Relaxed structures from a DFT study of hexafluoroacetylacetone (enol) adsorbed on Si(100)-(2×1), with one NH2 and one H on each dimer, and every NH2 on the same side of the row

They can include metastable forms and reference structures, such as a clean host or a free molecule. Learned potentials proposed many of the starting structures, and made any amorphous part.

A slab (C5F6H30N4O2Si56), relaxed in r2SCAN+rVV10 with the first 32 atoms held:
103
Lattice="10.8715 0 0 0 10.8715 0 0 0 32" pbc="T T F"
H 0.806 0.806 5.006
H 6.239 0.804 5
H 1.912 1.912 5.006
H 7.35 1.914 5
H 3.524 3.524 5.006
H 8.957 3.522 5
H 4.63 4.63 5.006
H 10.068 4.632 5
H 0.804 6.239 5
H 6.242 6.242 5.006
H 7.348 7.348 5.006
H 1.914 7.35 5
H 3.522 8.957 5
H 8.959 8.959 5.006
H 4.632 10.068 5
H 10.066 10.066 5.006
Si 0 0 5.928
Si 5.436 0 5.928
Si 2.718 2.718 5.928
Si 8.154 2.718 5.928
Si 0 5.436 5.928
Si 5.436 5.436 5.928
Si 2.718 8.154 5.928
Si 8.154 8.154 5.928
Si 4.077 1.359 7.287
Si 9.513 1.359 7.287
Si 1.359 4.077 7.287
Si 6.795 4.077 7.287
Si 4.077 6.795 7.287
Si 9.513 6.795 7.287
Si 1.359 9.513 7.287
Si 6.795 9.513 7.287
Si 8.132 0.025 8.64
Si 5.459 2.699 8.643
Si 10.845 2.743 8.64
Si 2.695 5.459 8.641
Si 0.023 8.132 8.643
Si 5.416 8.172 8.646
Si 2.745 10.841 8.643
Si 8.166 5.421 8.651
Si 1.356 1.355 9.904
Si 4.085 4.091 9.92
Si 6.785 6.798 9.946
Si 9.505 9.508 9.916
Si 6.797 1.36 10.077
Si 9.509 4.079 10.078
Si 1.362 6.795 10.079
Si 4.078 9.499 10.085
Si 2.726 2.709 11.208
Si 0.004 10.863 11.223
Si 5.422 5.441 11.276
Si 8.157 8.159 11.255
Si 8.149 2.725 11.48
Si 10.864 5.442 11.473
Si 2.734 8.125 11.491
Si 5.456 10.853 11.468
Si 9.565 1.265 12.711
Si 4.028 1.428 12.682
Si 1.45 4.018 12.688
Si 6.728 4.147 12.745
Si 9.444 6.866 12.739
Si 1.279 9.556 12.699
Si 4.138 6.711 12.801
Si 6.885 9.457 12.753
Si 0.555 2.169 13.813
Si 2.246 0.472 13.876
Si 4.94 3.193 13.933
Si 7.645 5.951 13.943
Si 10.371 8.655 13.948
Si 3.206 4.868 14.009
Si 5.966 7.668 13.986
Si 8.683 10.385 14.015
H 2.556 0.172 15.312
H 5.287 2.749 15.311
H 10.798 8.293 15.328
H 7.968 5.649 15.361
N 8.471 0.07 15.634
N 0.213 2.58 15.603
N 2.628 4.972 15.644
N 5.776 8.127 15.65
H 8.146 1.018 15.802
H 10.117 2.982 15.768
H 1.769 5.486 15.829
H 0.888 3.277 15.937
H 5.133 8.868 15.89
H 0.276 1.745 16.183
O 8.533 3.121 16.181
O 10.612 5.259 16.176
H 8.081 10.301 16.312
H 3.301 5.133 16.382
H 5.748 7.4 16.352
C 8.216 3.8 17.183
C 9.985 5.537 17.206
F 5.885 4.24 17.379
F 6.511 2.168 17.554
F 0.808 7.168 17.628
F 9.62 7.846 17.693
C 6.869 3.424 17.839
C 8.866 4.889 17.764
C 10.436 6.807 17.971
H 8.444 5.302 18.67
F 6.881 3.55 19.175
F 10.419 6.639 19.305

A slab (C5F6H30N4O2Si56), relaxed in r2SCAN+rVV10 with the first 32 atoms held:
103
Lattice="10.8715 0 0 0 10.8715 0 0 0 32" pbc="T T F"
H 0.806 0.806 5.006
H 6.239 0.804 5
H 1.912 1.912 5.006
H 7.35 1.914 5
H 3.524 3.524 5.006
H 8.957 3.522 5
H 4.63 4.63 5.006
H 10.068 4.632 5
H 0.804 6.239 5
H 6.242 6.242 5.006
H 7.348 7.348 5.006
H 1.914 7.35 5
H 3.522 8.957 5
H 8.959 8.959 5.006
H 4.632 10.068 5
H 10.066 10.066 5.006
Si 0 0 5.928
Si 5.436 0 5.928
Si 2.718 2.718 5.928
Si 8.154 2.718 5.928
Si 0 5.436 5.928
Si 5.436 5.436 5.928
Si 2.718 8.154 5.928
Si 8.154 8.154 5.928
Si 4.077 1.359 7.287
Si 9.513 1.359 7.287
Si 1.359 4.077 7.287
Si 6.795 4.077 7.287
Si 4.077 6.795 7.287
Si 9.513 6.795 7.287
Si 1.359 9.513 7.287
Si 6.795 9.513 7.287
Si 8.128 0.025 8.641
Si 5.452 2.698 8.645
Si 10.849 2.744 8.645
Si 8.178 5.416 8.645
Si 2.694 5.459 8.644
Si 0.023 8.126 8.642
Si 5.414 8.177 8.645
Si 2.742 10.853 8.644
Si 1.365 1.368 9.921
Si 4.072 4.08 9.926
Si 6.797 6.797 9.922
Si 9.505 9.505 9.908
Si 6.79 1.361 10.078
Si 9.517 4.084 10.085
Si 1.356 6.789 10.084
Si 4.077 9.514 10.081
Si 5.442 5.433 11.237
Si 8.155 8.155 11.245
Si 0.005 10.857 11.209
Si 2.711 2.732 11.257
Si 8.154 2.719 11.469
Si 0.008 5.43 11.501
Si 2.726 8.141 11.473
Si 5.443 10.867 11.481
Si 9.601 1.284 12.681
Si 4.011 1.433 12.721
Si 6.729 4.149 12.727
Si 4.171 6.73 12.722
Si 9.438 6.868 12.735
Si 6.883 9.452 12.74
Si 1.284 9.573 12.701
Si 1.451 4.025 12.78
Si 2.2 0.501 13.897
Si 0.496 2.209 13.947
Si 4.937 3.22 13.944
Si 7.638 5.949 13.947
Si 10.367 8.668 13.94
Si 3.27 4.967 14.004
Si 5.945 7.679 13.981
Si 8.685 10.401 13.961
H 2.571 0.095 15.28
H 5.33 2.831 15.338
H 8.021 5.564 15.343
H 10.755 8.305 15.342
N 8.412 0.073 15.605
N 0.02 2.567 15.601
N 3.07 5.483 15.646
N 5.613 8.171 15.615
H 7.776 0.858 15.695
H 10.526 3.501 15.745
H 5.162 9.069 15.738
H 2.486 6.289 15.825
H 10.219 1.899 15.968
H 5.14 7.486 16.193
H 2.908 4.769 16.348
H 8.113 10.224 16.253
F 2.725 8.861 17.012
H 3.726 1.506 17.284
O 2.837 2.875 17.36
O 3.781 0.519 17.466
F 0.756 4.581 17.701
C 1.777 2.423 17.812
C 2.581 0.174 17.873
C 1.543 1.032 18.056
C 2.469 9.556 18.135
H 0.588 0.676 18.405
F 10.38 2.953 18.417
C 0.76 3.431 18.377
F 1.25 9.22 18.559
F 3.36 9.171 19.057
F 1.123 3.706 19.645

A slab (C5F6H30N4O2Si56), relaxed in r2SCAN+rVV10 with the first 32 atoms held:
103
Lattice="10.8715 0 0 0 10.8715 0 0 0 32" pbc="T T F"
H 0.806 0.806 5.006
H 6.239 0.804 5
H 1.912 1.912 5.006
H 7.35 1.914 5
H 3.524 3.524 5.006
H 8.957 3.522 5
H 4.63 4.63 5.006
H 10.068 4.632 5
H 0.804 6.239 5
H 6.242 6.242 5.006
H 7.348 7.348 5.006
H 1.914 7.35 5
H 3.522 8.957 5
H 8.959 8.959 5.006
H 4.632 10.068 5
H 10.066 10.066 5.006
Si 0 0 5.928
Si 5.436 0 5.928
Si 2.718 2.718 5.928
Si 8.154 2.718 5.928
Si 0 5.436 5.928
Si 5.436 5.436 5.928
Si 2.718 8.154 5.928
Si 8.154 8.154 5.928
Si 4.077 1.359 7.287
Si 9.513 1.359 7.287
Si 1.359 4.077 7.287
Si 6.795 4.077 7.287
Si 4.077 6.795 7.287
Si 9.513 6.795 7.287
Si 1.359 9.513 7.287
Si 6.795 9.513 7.287
Si 8.13 0.023 8.644
Si 5.459 2.69 8.642
Si 10.85 2.741 8.645
Si 8.178 5.417 8.644
Si 2.692 5.46 8.641
Si 0.017 8.133 8.645
Si 5.413 8.179 8.645
Si 2.743 10.851 8.645
Si 1.362 1.36 9.922
Si 4.07 4.069 9.908
Si 6.801 6.803 9.921
Si 9.508 9.515 9.926
Si 6.792 1.352 10.084
Si 9.513 4.077 10.081
Si 1.355 6.796 10.078
Si 4.082 9.519 10.085
Si 2.72 2.719 11.245
Si 5.441 5.42 11.208
Si 0.007 10.868 11.237
Si 8.147 8.166 11.258
Si 8.162 2.704 11.472
Si 0.007 5.431 11.481
Si 2.719 8.154 11.47
Si 5.444 10.865 11.501
Si 9.608 1.294 12.722
Si 4.003 1.431 12.735
Si 1.448 4.016 12.74
Si 6.721 4.136 12.7
Si 4.167 6.718 12.681
Si 9.447 6.867 12.721
Si 1.294 9.584 12.728
Si 6.887 9.459 12.781
Si 2.202 0.513 13.947
Si 4.932 3.231 13.94
Si 7.637 5.935 13.899
Si 5.932 7.642 13.948
Si 10.373 8.655 13.944
Si 0.51 2.244 13.98
Si 3.251 4.965 13.961
Si 8.707 10.402 14.005
H 2.585 0.129 15.344
H 5.321 2.869 15.341
H 8.007 5.526 15.282
H 10.766 8.266 15.339
N 8.508 0.047 15.646
N 0.18 2.736 15.614
N 2.977 5.507 15.605
N 5.453 7.997 15.602
H 10.605 3.636 15.738
H 2.338 6.289 15.696
H 5.083 8.929 15.746
H 7.924 0.853 15.825
H 4.783 7.325 15.967
H 10.576 2.053 16.193
H 2.682 4.785 16.253
H 8.344 10.205 16.348
F 8.206 3.419 17.052
H 9.163 6.949 17.284
O 8.269 8.313 17.356
O 9.223 5.962 17.473
F 6.181 10.011 17.69
C 7.211 7.859 17.81
C 8.026 5.613 17.883
C 6.984 6.468 18.06
C 7.923 4.127 18.161
H 6.03 6.111 18.413
F 4.943 8.382 18.419
C 6.192 8.865 18.373
F 6.699 3.784 18.567
F 8.799 3.763 19.105
F 6.557 9.149 19.639

A slab (C5F6H30N4O2Si56), relaxed in r2SCAN+rVV10 with the first 32 atoms held:
103
Lattice="10.8715 0 0 0 10.8715 0 0 0 32" pbc="T T F"
H 0.806 0.806 5.006
H 6.239 0.804 5
H 1.912 1.912 5.006
H 7.35 1.914 5
H 3.524 3.524 5.006
H 8.957 3.522 5
H 4.63 4.63 5.006
H 10.068 4.632 5
H 0.804 6.239 5
H 6.242 6.242 5.006
H 7.348 7.348 5.006
H 1.914 7.35 5
H 3.522 8.957 5
H 8.959 8.959 5.006
H 4.632 10.068 5
H 10.066 10.066 5.006
Si 0 0 5.928
Si 5.436 0 5.928
Si 2.718 2.718 5.928
Si 8.154 2.718 5.928
Si 0 5.436 5.928
Si 5.436 5.436 5.928
Si 2.718 8.154 5.928
Si 8.154 8.154 5.928
Si 4.077 1.359 7.287
Si 9.513 1.359 7.287
Si 1.359 4.077 7.287
Si 6.795 4.077 7.287
Si 4.077 6.795 7.287
Si 9.513 6.795 7.287
Si 1.359 9.513 7.287
Si 6.795 9.513 7.287
Si 8.132 0.025 8.644
Si 5.464 2.696 8.638
Si 10.844 2.746 8.641
Si 2.693 5.463 8.645
Si 0.019 8.137 8.646
Si 5.416 8.165 8.642
Si 2.739 10.847 8.645
Si 8.175 5.416 8.65
Si 1.354 1.367 9.911
Si 4.086 4.08 9.907
Si 6.789 6.79 9.937
Si 9.509 9.519 9.928
Si 6.8 1.365 10.08
Si 9.519 4.086 10.087
Si 1.346 6.793 10.084
Si 4.071 9.488 10.072
Si 0.001 0.015 11.239
Si 2.73 2.721 11.21
Si 8.154 8.153 11.248
Si 5.429 5.421 11.259
Si 5.445 10.839 11.441
Si 8.162 2.73 11.483
Si 0.022 5.422 11.501
Si 2.706 8.138 11.49
Si 9.609 1.325 12.737
Si 3.996 1.376 12.652
Si 1.551 4.05 12.729
Si 6.717 4.136 12.749
Si 4.144 6.714 12.749
Si 9.433 6.859 12.739
Si 6.876 9.459 12.732
Si 1.274 9.586 12.725
Si 2.217 0.506 13.921
Si 0.568 2.27 13.924
Si 4.949 3.082 13.907
Si 10.337 8.689 13.926
Si 7.617 5.965 13.958
Si 5.902 7.694 13.962
Si 8.666 10.418 13.961
Si 3.417 4.935 14.144
H 1.303 5.777 14.931
H 2.613 0.155 15.323
H 5.341 2.589 15.261
H 8.035 5.594 15.344
H 10.706 8.396 15.337
N 2.032 5.316 15.483
O 4.695 5.326 15.496
N 8.398 0.021 15.615
N 0.32 2.833 15.592
N 5.295 8.203 15.561
H 10.341 3.375 15.716
H 5.352 9.206 15.701
H 7.794 0.811 15.798
H 1.607 4.408 15.776
H 3.453 7.697 15.968
O 2.49 7.515 16.132
H 0.292 2.091 16.284
H 5.768 7.761 16.343
H 8.254 10.175 16.311
C 2.314 6.239 16.648
C 4.559 5.351 16.804
F 10.814 6.536 16.796
F 6.489 3.99 17.078
C 3.453 5.729 17.458
F 6.672 6.099 17.536
C 1.038 6.251 17.515
C 5.823 5.037 17.578
F 0.841 5.036 18.064
H 3.403 5.755 18.534
F 1.135 7.14 18.502
F 5.58 4.79 18.872

A slab (C5F6H30N4O2Si56), relaxed in r2SCAN+rVV10 with the first 32 atoms held:
103
Lattice="10.8715 0 0 0 10.8715 0 0 0 32" pbc="T T F"
H 0.806 0.806 5.006
H 6.239 0.804 5
H 1.912 1.912 5.006
H 7.35 1.914 5
H 3.524 3.524 5.006
H 8.957 3.522 5
H 4.63 4.63 5.006
H 10.068 4.632 5
H 0.804 6.239 5
H 6.242 6.242 5.006
H 7.348 7.348 5.006
H 1.914 7.35 5
H 3.522 8.957 5
H 8.959 8.959 5.006
H 4.632 10.068 5
H 10.066 10.066 5.006
Si 0 0 5.928
Si 5.436 0 5.928
Si 2.718 2.718 5.928
Si 8.154 2.718 5.928
Si 0 5.436 5.928
Si 5.436 5.436 5.928
Si 2.718 8.154 5.928
Si 8.154 8.154 5.928
Si 4.077 1.359 7.287
Si 9.513 1.359 7.287
Si 1.359 4.077 7.287
Si 6.795 4.077 7.287
Si 4.077 6.795 7.287
Si 9.513 6.795 7.287
Si 1.359 9.513 7.287
Si 6.795 9.513 7.287
Si 8.124 0.031 8.635
Si 5.453 2.703 8.646
Si 10.861 2.737 8.644
Si 8.161 5.419 8.644
Si 2.702 5.456 8.646
Si 0.032 8.126 8.639
Si 5.416 8.164 8.648
Si 2.738 10.853 8.648
Si 1.378 1.373 9.945
Si 4.08 4.083 9.941
Si 9.512 9.517 9.887
Si 6.772 6.774 9.955
Si 6.786 1.366 10.076
Si 9.512 4.082 10.051
Si 1.375 6.793 10.082
Si 4.068 9.496 10.07
Si 8.164 8.159 11.204
Si 10.867 10.863 11.213
Si 2.747 2.733 11.287
Si 5.413 5.413 11.318
Si 0.001 5.428 11.447
Si 8.17 2.724 11.452
Si 2.736 8.137 11.5
Si 5.423 10.858 11.452
Si 9.573 1.273 12.69
Si 4.002 1.387 12.747
Si 1.39 3.99 12.723
Si 9.466 6.884 12.674
Si 6.876 9.448 12.676
Si 1.284 9.589 12.696
Si 6.791 4.16 12.75
Si 4.167 6.733 12.818
Si 2.166 0.496 13.944
Si 7.716 5.987 13.928
Si 10.354 8.684 13.9
Si 8.641 10.362 13.938
Si 0.428 2.223 13.962
Si 5.45 2.719 14.043
Si 5.988 7.713 13.982
Si 2.747 5.324 14.098
H 6.377 1.752 14.708
N 1.683 6.343 14.961
H 0.74 6.079 15.203
O 3.447 4.378 15.312
H 8.206 5.629 15.29
H 10.654 8.368 15.333
H 2.513 10.863 15.3
H 1.951 7.222 15.375
N 10.626 2.745 15.466
N 5.585 8.382 15.528
C 4.495 3.457 15.595
N 8.199 10.613 15.61
H 7.608 0.527 15.847
H 9.845 2.212 15.823
H 6.267 9.041 15.891
F 5.769 5.422 16.045
H 0.358 3.024 16.229
H 4.494 1.349 16.34
H 5.278 7.761 16.263
H 8.921 10.497 16.308
C 3.953 2.284 16.374
C 5.426 4.223 16.55
F 6.555 3.541 16.802
H 2.416 4.135 16.767
C 2.876 2.359 17.163
O 2.084 3.429 17.361
F 1.135 0.833 17.632
F 4.839 4.481 17.732
F 3.171 0.111 17.839
C 2.39 1.189 17.98
F 2.357 1.505 19.284

A slab (C5F6H30N4O2Si56), relaxed in r2SCAN+rVV10 with the first 32 atoms held:
103
Lattice="10.8715 0 0 0 10.8715 0 0 0 32" pbc="T T F"
H 0.806 0.806 5.006
H 6.239 0.804 5
H 1.912 1.912 5.006
H 7.35 1.914 5
H 3.524 3.524 5.006
H 8.957 3.522 5
H 4.63 4.63 5.006
H 10.068 4.632 5
H 0.804 6.239 5
H 6.242 6.242 5.006
H 7.348 7.348 5.006
H 1.914 7.35 5
H 3.522 8.957 5
H 8.959 8.959 5.006
H 4.632 10.068 5
H 10.066 10.066 5.006
Si 0 0 5.928
Si 5.436 0 5.928
Si 2.718 2.718 5.928
Si 8.154 2.718 5.928
Si 0 5.436 5.928
Si 5.436 5.436 5.928
Si 2.718 8.154 5.928
Si 8.154 8.154 5.928
Si 4.077 1.359 7.287
Si 9.513 1.359 7.287
Si 1.359 4.077 7.287
Si 6.795 4.077 7.287
Si 4.077 6.795 7.287
Si 9.513 6.795 7.287
Si 1.359 9.513 7.287
Si 6.795 9.513 7.287
Si 8.132 0.025 8.64
Si 5.459 2.699 8.643
Si 10.846 2.743 8.64
Si 2.695 5.459 8.641
Si 0.024 8.132 8.643
Si 5.416 8.172 8.646
Si 2.746 10.841 8.643
Si 8.167 5.421 8.651
Si 1.358 1.357 9.905
Si 4.087 4.091 9.919
Si 6.787 6.799 9.946
Si 9.506 9.51 9.916
Si 6.798 1.361 10.077
Si 9.511 4.08 10.078
Si 1.363 6.796 10.079
Si 4.08 9.5 10.085
Si 2.728 2.711 11.209
Si 0.006 10.865 11.224
Si 5.424 5.441 11.276
Si 8.159 8.161 11.256
Si 8.152 2.726 11.479
Si 10.866 5.444 11.473
Si 2.735 8.125 11.491
Si 5.458 10.854 11.468
Si 9.569 1.269 12.712
Si 4.031 1.428 12.681
Si 1.454 4.021 12.689
Si 6.732 4.149 12.744
Si 9.447 6.869 12.739
Si 1.281 9.558 12.7
Si 4.141 6.712 12.8
Si 6.887 9.459 12.754
Si 0.559 2.172 13.814
Si 2.249 0.474 13.876
Si 4.946 3.193 13.932
Si 7.648 5.953 13.942
Si 10.372 8.659 13.948
Si 3.213 4.867 14.009
Si 5.968 7.668 13.986
Si 8.685 10.39 14.015
H 2.56 0.173 15.312
H 5.293 2.751 15.312
H 10.799 8.297 15.328
H 7.974 5.655 15.36
N 8.474 0.08 15.633
N 0.226 2.589 15.605
N 2.646 4.968 15.647
N 5.777 8.122 15.652
H 8.152 1.029 15.799
H 10.133 2.998 15.773
H 1.792 5.488 15.839
H 0.908 3.284 15.931
H 5.128 8.857 15.895
H 0.289 1.757 16.188
O 8.557 3.153 16.193
O 10.646 5.282 16.157
H 8.085 10.315 16.315
H 3.326 5.12 16.38
H 5.753 7.391 16.35
C 8.248 3.845 17.189
C 10.032 5.566 17.193
F 5.919 4.302 17.359
F 6.532 2.231 17.582
F 0.876 7.181 17.594
F 9.695 7.875 17.711
C 6.895 3.49 17.844
C 8.91 4.932 17.761
C 10.509 6.827 17.96
H 8.498 5.354 18.667
F 6.898 3.644 19.177
F 10.519 6.644 19.293

A slab (C5F6H30N4O2Si56), relaxed in r2SCAN+rVV10 with the first 32 atoms held:
103
Lattice="10.8715 0 0 0 10.8715 0 0 0 32" pbc="T T F"
H 0.806 0.806 5.006
H 6.239 0.804 5
H 1.912 1.912 5.006
H 7.35 1.914 5
H 3.524 3.524 5.006
H 8.957 3.522 5
H 4.63 4.63 5.006
H 10.068 4.632 5
H 0.804 6.239 5
H 6.242 6.242 5.006
H 7.348 7.348 5.006
H 1.914 7.35 5
H 3.522 8.957 5
H 8.959 8.959 5.006
H 4.632 10.068 5
H 10.066 10.066 5.006
Si 0 0 5.928
Si 5.436 0 5.928
Si 2.718 2.718 5.928
Si 8.154 2.718 5.928
Si 0 5.436 5.928
Si 5.436 5.436 5.928
Si 2.718 8.154 5.928
Si 8.154 8.154 5.928
Si 4.077 1.359 7.287
Si 9.513 1.359 7.287
Si 1.359 4.077 7.287
Si 6.795 4.077 7.287
Si 4.077 6.795 7.287
Si 9.513 6.795 7.287
Si 1.359 9.513 7.287
Si 6.795 9.513 7.287
Si 8.125 0.031 8.635
Si 5.453 2.701 8.647
Si 10.861 2.738 8.644
Si 8.16 5.423 8.645
Si 2.701 5.455 8.646
Si 0.031 8.124 8.64
Si 5.416 8.165 8.648
Si 2.74 10.853 8.646
Si 1.381 1.375 9.941
Si 4.078 4.081 9.941
Si 9.51 9.514 9.887
Si 9.514 4.086 10.05
Si 6.773 6.779 9.957
Si 6.788 1.364 10.077
Si 1.375 6.79 10.082
Si 4.07 9.498 10.07
Si 8.155 8.17 11.215
Si 0.005 10.857 11.2
Si 2.739 2.738 11.292
Si 5.413 5.413 11.312
Si 8.172 2.728 11.448
Si 10.87 5.429 11.453
Si 2.741 8.133 11.494
Si 5.429 10.854 11.455
Si 9.591 1.279 12.666
Si 4.006 1.391 12.738
Si 1.384 3.992 12.741
Si 6.79 4.163 12.748
Si 9.467 6.897 12.676
Si 6.883 9.463 12.707
Si 1.288 9.582 12.688
Si 4.176 6.735 12.811
Si 2.178 0.488 13.931
Si 7.727 5.981 13.933
Si 10.355 8.694 13.905
Si 8.674 10.405 13.941
Si 0.434 2.207 13.971
Si 5.446 2.726 14.04
Si 6.012 7.7 13.994
Si 2.754 5.335 14.097
H 6.362 1.75 14.705
N 1.694 6.362 14.956
H 0.751 6.107 15.204
O 3.453 4.397 15.317
H 8.217 5.62 15.293
H 10.661 8.37 15.332
H 2.538 10.85 15.285
H 1.971 7.237 15.373
N 10.617 2.655 15.489
N 8.456 0.025 15.6
C 4.496 3.469 15.592
N 5.767 8.284 15.61
H 5.339 9.193 15.724
H 7.8 0.778 15.769
H 10.016 1.943 15.894
F 5.795 5.42 16.039
H 0.346 3.032 16.212
H 4.492 1.366 16.337
H 5.454 7.654 16.332
H 8.276 10.152 16.263
C 3.951 2.3 16.371
C 5.436 4.223 16.547
F 6.556 3.531 16.8
H 2.422 4.156 16.784
C 2.881 2.378 17.17
O 2.096 3.449 17.379
F 1.154 0.847 17.666
F 4.852 4.493 17.728
F 3.193 0.129 17.838
C 2.408 1.207 17.994
F 2.4 1.52 19.299

A slab (C5F6H30N4O2Si56), relaxed in r2SCAN+rVV10 with the first 32 atoms held:
103
Lattice="10.8715 0 0 0 10.8715 0 0 0 32" pbc="T T F"
H 0.806 0.806 5.006
H 6.239 0.804 5
H 1.912 1.912 5.006
H 7.35 1.914 5
H 3.524 3.524 5.006
H 8.957 3.522 5
H 4.63 4.63 5.006
H 10.068 4.632 5
H 0.804 6.239 5
H 6.242 6.242 5.006
H 7.348 7.348 5.006
H 1.914 7.35 5
H 3.522 8.957 5
H 8.959 8.959 5.006
H 4.632 10.068 5
H 10.066 10.066 5.006
Si 0 0 5.928
Si 5.436 0 5.928
Si 2.718 2.718 5.928
Si 8.154 2.718 5.928
Si 0 5.436 5.928
Si 5.436 5.436 5.928
Si 2.718 8.154 5.928
Si 8.154 8.154 5.928
Si 4.077 1.359 7.287
Si 9.513 1.359 7.287
Si 1.359 4.077 7.287
Si 6.795 4.077 7.287
Si 4.077 6.795 7.287
Si 9.513 6.795 7.287
Si 1.359 9.513 7.287
Si 6.795 9.513 7.287
Si 8.127 0.025 8.641
Si 5.452 2.698 8.645
Si 10.848 2.744 8.645
Si 8.179 5.416 8.644
Si 2.693 5.459 8.644
Si 0.022 8.126 8.641
Si 5.414 8.178 8.645
Si 2.742 10.854 8.644
Si 1.365 1.37 9.922
Si 4.072 4.079 9.926
Si 6.798 6.798 9.921
Si 9.505 9.506 9.909
Si 6.79 1.362 10.079
Si 9.517 4.084 10.085
Si 1.355 6.79 10.084
Si 4.077 9.517 10.081
Si 5.444 5.433 11.233
Si 8.154 8.156 11.245
Si 0.006 10.857 11.209
Si 2.711 2.733 11.26
Si 8.153 2.721 11.47
Si 0.007 5.431 11.501
Si 2.725 8.144 11.47
Si 5.441 10.87 11.483
Si 9.602 1.284 12.68
Si 4.009 1.436 12.726
Si 6.728 4.151 12.729
Si 4.173 6.733 12.713
Si 9.438 6.869 12.735
Si 6.883 9.455 12.74
Si 1.285 9.576 12.702
Si 1.45 4.027 12.781
Si 2.199 0.502 13.905
Si 0.494 2.211 13.948
Si 4.933 3.227 13.947
Si 7.636 5.952 13.948
Si 10.368 8.669 13.94
Si 3.269 4.978 14
Si 5.942 7.682 13.979
Si 8.687 10.403 13.961
H 2.568 0.093 15.288
H 5.326 2.84 15.342
H 8.019 5.567 15.344
H 10.756 8.306 15.341
N 8.415 0.073 15.605
N 0.006 2.577 15.597
N 3.07 5.519 15.633
N 5.6 8.174 15.61
H 7.773 0.852 15.698
H 10.484 3.502 15.723
H 5.163 9.079 15.733
H 2.493 6.335 15.793
H 10.218 1.896 15.967
H 5.113 7.494 16.182
H 2.891 4.818 16.344
H 8.126 10.222 16.256
F 2.814 8.949 17.136
H 3.701 1.624 17.293
O 2.799 2.98 17.348
O 3.769 0.64 17.492
F 0.689 4.662 17.631
C 1.741 2.524 17.802
C 2.574 0.288 17.908
C 1.525 1.136 18.074
C 2.485 9.678 18.216
C 0.71 3.532 18.34
H 0.574 0.776 18.431
F 10.337 3.037 18.394
F 1.255 9.326 18.595
F 3.338 9.352 19.197
F 1.069 3.849 19.6
